First-principles data

Within LAK ΔSCF on r2SCAN geometries, a Ga atom (with a share of the trapped electrons; neighbours O at 1.91, 1.92 and 1.99 Å; nearest metal Zn at 2.59 Å; 1.39 Å from the defect) at an O vacancy (charge 0; the missing O was bonded to 1 Ga and 2 Zn; nearest metals Ga at 1.4 Å, Zn at 1.5 Å, Zn at 2.1 Å, Zn at 3.1 Å and In at 3.5 Å) in amorphous In-Ga-Zn oxide (In:Ga:Zn = 2:1:3) (remark: not checked against measurements; a learned potential made the glass) is found to have a core-level Ga 2p binding-energy shift (relative to its element's mean in the defect-free film) of -0.39 eV.
α-Ga2O3 (R-3c) with Sn on 6.25% of the Ga sites (2.6×10²¹ cm⁻³) (periodic array of neutral dopants, at the undoped r2SCAN lattice) was studied in r2SCAN meta-GGA (remark: not checked against measurements), where its mean linear lattice strain if the cell were freed equals 1.050 %, its lattice strain along c if the cell were freed equals 0.888 %, its lattice strain perpendicular to c if the cell were freed equals 1.131 %, its linear lattice strain per dopant density equals 4.05 Å³ and its calculated change in the band gap from the dopants' lattice strain alone equals -0.356 eV.
Germanium diffusing by the vacancy mechanism in HfC (hafnium carbide) [#225] (on the Hf sublattice, in a pair with one Hf vacancy) was studied in optB86b-vdW on r2SCAN geometries (remark: the same calculation in r2SCAN missed its lab check), where its activation energy of diffusion at a fixed vacancy concentration equals 3.00 eV.
NiAl (CsCl-type) Σ9[1-10](221) STGB with Mo on Ni sites (solute coverage 1.35 atoms/nm²) was studied in r2SCAN + Landauer transport (remark: this method missed its lab check on pure metals' clean boundaries; a lower structure may exist; may not be converged), where its specific resistance added to the clean boundary's equals 0.14 fΩ m², its specific resistance equals 1.25 fΩ m², its mean electron reflection probability equals 57.0 % and its Landauer conductance per area equals 0.4561 ×10¹⁵ S/m².
A Zn atom (bonded to 4 O; 2.61 Å from the defect) at interstitial H (charge +1; as a hydroxyl; nearest metals Zn at 2.4 Å, Zn at 2.4 Å, Zn at 2.5 Å, Ga at 2.6 Å and Zn at 2.6 Å) in a-InGaZnO (In:Ga:Zn = 1:3:6) was studied in r2SCAN meta-GGA (remark: not checked against measurements; a learned potential made the glass; without the cell's charged background, about 0.2 eV higher per unit of positive charge; with the core hole its sign may differ), where its initial-state Zn 1s binding-energy shift (relative to its element's mean in the defect-free film) equals -0.08 eV and its initial-state Zn 1s binding-energy shift (relative to the same atom without the defect) equals -0.18 eV.
Sn_Se in orthorhombic antimony selenide [#62] (Wyckoff 4c, CN = 3 (Sb), d_avg = 2.87 Å) was studied in r2SCAN+rVV10 with HSE06 band edges (remark: a further charge may be stable), where its highest stable charge equals 4 e.
Within r2SCAN on r2SCAN+rVV10 geometries, a surface Ti atom (bonded to H and 5 N, and to B of the adsorbate; 0.1 Å below the adsorbate-free surface's top heavy atom; one of 2 alike) beside intact adsorbed BH3 on bare, unpassivated (100) TiN (at a coverage of 0.86/nm²) is found to have a Bader charge of Ti (ground state) of 1.82 e and a Bader charge of Ti (with the core hole, counting its charge) of 1.45 e.
Within r2SCAN+rVV10, an O vacancy near the interface of orthorhombic HfO2(100) on amorphous SiO2 (1.9 Å into the amorphous SiO2 from interface 1, total charge 0, reaction: Si-Si + H2 → Si-H + H-Si) (remark: one path at one site in one model; may include a change elsewhere in the stack; the products have a lower arrangement; not checked against measurements) is found to have a reverse barrier of 1.95 eV and a reaction energy (final less initial state) of 0.44 eV.
The band of the O-H stretch of hydrogen-bonded OH bonded to Si (the higher in wavenumber of 2 such; one mode per cell) at the reacting site after the step O-H* + Si(nPr)(OMe)3 → O-Si(OMe)3* + C3H8 on amorphous SiO2 surface model (OH coverage = 4.1 nm⁻²) (1.5 nm² per periodic cell) was studied in rev-vdW-DF2 (remark: not checked against measurements; one small patch, and a learned potential made the glass; the product may have lower forms), where its infrared intensity (per cell, field normal to the surface) equals 2.7 km/mol.
The band of the O-H stretch of weakly hydrogen-bonded OH bonded to three La (one mode per cell) at the reacting site after the step O-H* + SiMe3(NMe2) → O-SiMe3* + HNMe2 on hydroxyl-covered (0001) facet of hexagonal-phase La2O3 (10.0 OH/nm²) (1.2 nm² per periodic cell) was studied in r2SCAN+rVV10 (remark: such values missed their lab check in r2SCAN+rVV10; one of several forms of this termination; the product may have lower forms), where its harmonic wavenumber equals 3785 cm-1 and its harmonic wavenumber with D in place of H equals 2754 cm-1.
a Si dangling bond (backed by three Si) with added F near the interface of HfSiO4 on Si(001) (0.6 Å into the Si from interface 2, the lower (001) face of Si against HfSiO4) was studied in HISS (remark: one site in one model; shallow levels aren't counted; a lower structure may be missing), where its stable charge across the gap of Si equals 0.00 e.
Within r2SCAN meta-GGA, Cu at the Σ = 9 (114)[1-10] symmetric tilt grain boundary in bcc W (replacing W, 2.35 solute atoms per nm²) is found to have a shortest Cu-W distance of 2.53 Å, a Bader charge of the Cu solute of -0.60 e and an expansion normal to the boundary, relative to the clean one of -0.19 Å.
Within r2SCAN+rVV10, the reaction In-O + H2 → In-H + H-O of one molecule with one In-O bond in amorphous In2O3 (at one 2.13 Å bond picked for a low transition state, with the attacked In bonded to 5 O, and the leaving O to 4 In at angles of 102°, 112° and 141° to the bond, in the product) (remark: a learned potential made the glass; other bonds change too; reducing the cations instead may be far more favourable) is found to have a Bader charge of the attacked In of 1.80 e, a Bader charge of the leaving O of -1.25 e, a Bader charge of the molecule's attacking H of -0.29 e and a Bader charge of the transferred H of 0.54 e.
The reaction Si-OH + CH3OH → Si-OCH3 + H2O of one molecule with one Si-OH bond in amorphous SiO2 network averaging 1/6 OH group per Si atom (model stoichiometry Si36O75H6) (one 1.61 Å bond chosen for a low-energy saddle point, first coordination shell 4 O around the attacked Si and 1 H + 1 Si around the leaving O, whose bond angle is 121°) was studied in PBE0-D3(BJ) on r2SCAN+rVV10 geometries (remark: not checked against measurements; the glass is a bond-switching model; includes a lasting rearrangement of the glass), where its energy of the molecule beside the bond before it reacts (relative to the free gas and the empty glass) equals -0.49 eV.
Within r2SCAN+rVV10, HfO2 in the polar orthorhombic Pca2_1 structure with S substituted on 6.25% of the anion sites (no applied stress, Hf32O60S4 supercell, polarization reversed uniformly by way of the tetragonal phase) (remark: not checked against measurements; the tetragonal structure is distorted) is found to have a switching barrier of 121.8 meV per formula unit, an energy of the reversed state relative to the start, with the dopants left in place of 0.0 meV per formula unit and a spontaneous polarization (half the charge switched along c) of 64.0 μC/cm².
Within PBEsol on rescaled r2SCAN geometries, an isolated 2.94 nm thick (110) slab of MoSi2 (molybdenum disilicide) [#139] (thickness: 13 atomic layers, adsorbate: H (ordered, top side only), coverage: 5.6 atoms/nm²) (remark: this method missed its lab check on elements' work functions) is found to have a work function (mean of the top and bottom faces) of 4.86 eV.
Within r2SCAN meta-GGA, P_i in PbZrO3 (lead zirconate) [#55] is found to have a Bader charge of the P atom (defect charge +5) of 3.85 e, a Bader charge of the P atom (defect charge +3) of 2.55 e, a Bader charge of the P atom (defect charge -1) of -0.21 e and a Bader charge of the P atom (defect charge -3) of -1.31 e.
Within PBEsol + harmonic transition-state theory on rescaled r2SCAN geometries and vibrations, interstitial chlorine diffusion in Ti2N (dititanium nitride) [#136] (in its stable configuration Cl displaces N and occupies its site, along [001], where diffusion is fastest, Cl2 pressure of 1 bar, dilute limit assumed, compound formation neglected) (remark: not checked against measurements; the lowest interstitial has a host atom off its site, which may take a high barrier to reach; in the undisturbed crystal it would dissolve less, bind to vacancies more strongly and perhaps move faster; one saddle of the network is mostly a move of host atoms, with an assumed prefactor; reaching this path from the most stable site may cost more) is found to have a log10 of the permeability in atoms/(m s) (100 °C) of -5.8, a log10 of the permeability in atoms/(m s) (400 °C) of 4.4 and a log10 of the permeability in atoms/(m s) (800 °C) of 9.1.
a reaction intermediate of Ru(CH3)2Cl2 + Al(CH3)3 → Ru(CH3)3Cl + Al(CH3)2Cl (ligand exchange, gas phase) (triplet, both the breaking and the forming bonds present) was studied in ωB97X-D3(BJ), where its net spin population on the first reactant's atoms equals 1.92.
Within r2SCAN+rVV10, the ligand transfer F* + AlH(CH3)2 → H* + AlF(CH3)2, which hands H to a top Al atom (originally bonded to 5 F) on α-AlF3(01-12) at its fivefold site (1.92 nm² cell) (remark: the saddle may be that of another motion) is found to have a zero-point correction to the activation barrier (from the adsorbed state) of 0.00 eV and a zero-point correction to the transition-state energy (relative to the separated reactants) of 0.07 eV.
the reaction Al(N(CH3)2)2(CH3)* → Al(N(CH3)2)(CH3)* + N(CH3)2* on Al-terminated Al3Ti(110) precovered with 8.6 C per nm² (slab cell with a surface area of 1.4 nm²) was studied in r2SCAN+rVV10//rev-vdW-DF2 (remark: this method puts whole depositions too far uphill; the surface itself rearranges; the layer rearranges into a lower form than its reference; the layer has a lower arrangement that the search missed; may include a further rebuilding of the surface), where its reaction energy (each species adsorbed separately) equals -0.51 eV.
the reaction Ti(N(CH3)2)3(Cp)* → Ti(N(CH3)2)2(Cp)* + N(CH3)2* on Si-terminated C54-TiSi2(111) precovered with 7.7 CH3 per nm² (slab cell with a surface area of 1.82 nm²) was studied in optB88-vdW//rev-vdW-DF2 (remark: the same calculation in rev-vdW-DF2 missed its lab check on clean surfaces' barriers; the barrier may be too high, as the path starts above the reactants' lowest state; the surface itself rearranges; the layer rearranges into a higher form than its reference, and a lower one may exist; it binds differently on the clean surface), where its energy of the transition state less that on the clean surface, both relative to the gas equals 1.95 eV.
The ligand transfer F* + AlCl2(CH3) → Cl* + AlFCl(CH3), which hands Cl to a top Sn atom (originally bonded to 5 O and 1 F) on fluorinated (110)-oriented rutile SnO2 with a surface fluorine concentration of 9.3 atoms nm⁻² (1.29 nm² slab cell) was studied in r2SCAN+rVV10 (remark: this method missed its lab check on barriers; a lower path may exist; sensitive to the slab's thickness), where its activation barrier (from the adsorbed state) equals 0.21 eV, its transition-state energy (relative to the separated reactants) equals -1.18 eV and its reverse barrier (from the adsorbed products) equals 0.59 eV.
Within r2SCAN+rVV10, zinc blende GaN with Ca on 12.5% of the cation sites and Sn on 12.5% of the cation sites (stress-free, one quasi-random Ga36Ca6Sn6N48 cell) is found to have a volume per cation site of 24.88 Å³.